- amorphous InGaZnO4 cooled from the melt at 270 K/ps, O atom (bonded to 2 In and 1 Zn; 2.86 Å from the defect) at an O vacancy holding one H (charge -1; as H on metal; the missing O was bonded to 1 In, 1 Ga and 2 Zn; nearest metals Ga at 1.9 Å, Zn at 2.4 Å, Zn at 2.5 Å, In at 2.9 Å and Ga at 3.4 Å): LAK on r²SCAN geometries (remark: such values missed their lab check; a learned potential made the glass; it may ionize in a larger cell; metals trap two of the electrons, and in HSE06 such forms are almost never as stable as charge +1) NQCC C_Q for ¹⁷O 3.90 MHz